Calculated properties

Crystal	Space group	Case	Theory	Remark	Result
low-density SiO$_{2}$ glass	-	one Cl2 molecule, at one cell's lowest site, centred 3.65 Å from the nearest atom of the undisturbed glass, closest contact Cl to O 2.79 Å	rev-vdW-DF2 on r2SCAN+rVV10 geometries	not checked against measurements; the glass is a bond-switching model	solution energy (from the free gas, negative if bound) -0.55 eV
clean Mo(110) surface	-	reaction Mo(CO)6 → Mo(CO)5* + CO* at a full inhibitor layer of pivalic acid (bound by tBuCOOH → C5H9O* + O* + ½ H2; 2.6 per nm²), less one molecule per cell,, 1.54 nm² cell, gas at 10 Pa	transition-state theory on rev-vdW-DF2//r2SCAN+rVV10	not checked against measurements; with estimated vibrations	log10 of the net rate per site in s⁻¹, ignoring competing reactions (150 °C) 4.2; log10 of the net rate per site in s⁻¹, ignoring competing reactions (250 °C) 4.2; log10 of the net rate per site in s⁻¹, ignoring competing reactions (350 °C) 4.1
clean Co(0001) surface	-	reaction [C5H14NSi]* + Ru(EtCp)2 → EtCp* + [C5H14NSi]Ru(EtCp)* (Ru(EtCp)2 = bis(ethylcyclopentadienyl)ruthenium) at a full inhibitor layer of (dimethylamino)trimethylsilane (bound by SiMe3(NMe2) → SiC5H14N* + ½ H2; 2.0 per nm²), 1.47 nm² cell, gas at 10 Pa	transition-state theory on r2SCAN+rVV10	not checked against measurements; a structure isn't fully relaxed; from a constrained structure, not a true saddle; the final products' energy is unknown; with estimated vibrations	log10 of the net rate per site in s⁻¹, ignoring competing reactions (150 °C) -28.3; log10 of the net rate per site in s⁻¹, ignoring competing reactions (250 °C) -23.1; log10 of the net rate per site in s⁻¹, ignoring competing reactions (350 °C) -19.6
InGaZnO$_{4}$ in a low-density amorphous state at 5.53 g/cm³	-	O atom (bonded to 1 In, 2 Ga and 1 Zn; 2.96 Å from the defect) at interstitial H (charge -1; as a hydroxyl; nearest metals Ga at 2.3 Å, Ga at 2.4 Å, Ga at 3.0 Å, Ga at 3.0 Å and Ga at 3.1 Å)	HSE06 on r2SCAN geometries	such values missed their lab check; a learned potential made the glass; metals trap two of the electrons, and in HSE06 such forms are almost never as stable as charge +1; includes a lasting rearrangement of the glass	quadrupole coupling C_Q of ¹⁷O 3.24 MHz
bixbyite In$_{2}$O$_{3}$	#206	Ni at the In position, S6-symmetric In site, charge +1	DFT (r2SCAN)	-	on-site force constant of Ni (softest direction) 24.0 eV/Å²; on-site force constant of Ni (intermediate direction) 25.8 eV/Å²; on-site force constant of Ni (stiffest direction) 25.8 eV/Å²
baddeleyite-type HfO$_{2}$	-	F–H defect pair (F$_{\mathrm{O}}$–H$_{\mathrm{i}}$), charge -1, spin 1/2, on the O site with 3 Hf at a mean 2.08 Å, about C1 symmetry, nucleus: O with 3 Hf at 2.01 to 2.11 Å, 3.53 Å from the atom with the most spin	PBEsol on HSE06 geometries	this charge is never the stable one	isotropic ¹⁷O hyperfine coupling a -3.99 MHz; axial ¹⁷O hyperfine coupling b (A∥ = a + 2b) -2.84 MHz; quadrupole coupling eQVzz/h of ¹⁷O 0.70 MHz; net spin on the atom (in its Voronoi cell) 0.051 electrons
elementary step COOH* + * → CO$_{2}$* + H* on RuAl(100) with Al termination	-	-	harmonic transition-state theory on r2SCAN+rVV10//rev-vdW-DF2	the same calculation in rev-vdW-DF2 missed its lab check on barriers	log10 of the forward rate constant in s⁻¹ (200 °C) 1.6; log10 of the forward rate constant in s⁻¹ (300 °C) 3.5; log10 of the forward rate constant in s⁻¹ (400 °C) 4.8; log10 of the backward rate constant in s⁻¹ (300 °C, per site at unit coverages) -3.0
the gas-phase reaction Ti(OiPr)4 → TiH(OiPr)3 + Me2CO	-	-	ωB97M-V//PBE0-D3(BJ)	not checked against measurements	reaction enthalpy at 298 K 193.9 kJ/mol; Gibbs energy of reaction at 298 K and 1 bar 133 kJ/mol; Gibbs energy of reaction at 500 K and 1 bar 90 kJ/mol; Gibbs energy of reaction at 700 K and 1 bar 48 kJ/mol
W((CH3)3CN)2(CH3NCH2)(N(CH3)2) adsorbed on Si-terminated tetragonal WSi2(112)	-	-	optB88-vdW//rev-vdW-DF2	the same calculation in rev-vdW-DF2 missed its lab check	formation energy (against W(s), CH4(g), NH3(g) and H2(g)) 6.98 eV
Ru–F bond scission in RuF* to give Ru* and F* on I-modified Ru(0001) (5.9 I adatoms per nm²)	-	1.02 nm² cell	harmonic transition-state theory on RPBE//rev-vdW-DF2	the barrier may be too high, as the path starts above the reactants' lowest state	log10 of the forward rate constant in s⁻¹ (200 °C) 7.9; log10 of the forward rate constant in s⁻¹ (300 °C) 8.8; log10 of the forward rate constant in s⁻¹ (400 °C) 9.4; log10 of the backward rate constant in s⁻¹ (300 °C, per site at unit coverages) 8.2
gaseous BCl3(NHMe2)⁺	-	doublet, in loosely held pieces, cation of: trichloro(dimethylamine)boron	ωB97X-D3(BJ)	-	Hirshfeld charge on the B atom 0.17 e; least positive Hirshfeld charge on one Cl atom -0.04 e; most positive Hirshfeld charge on one Cl atom 0.02 e; Hirshfeld spin population on the B atom 0.00; lowest Hirshfeld spin population on one Cl atom 0.00; highest Hirshfeld spin population on one Cl atom 0.01
hydrolytic Si-O cleavage of Si(OH)$_{3}$-OB(OH)$_{2}$ (a cluster representing borosilicate glass) by liquid water	-	3 further explicit waters, in pure water, associative path	r2SCAN-D4/SMD//B3LYP-D4	this method missed its lab check; in ωB97M-V/SMD it lies below a neighboring minimum, so is no barrier from that side	Gibbs energy of the first transition state relative to the separated reactants (Si-O forms, 25 °C) 43.4 kJ/mol; Gibbs energy of the third transition state relative to the separated reactants (Si-O breaks and H transfer, 25 °C) 58.8 kJ/mol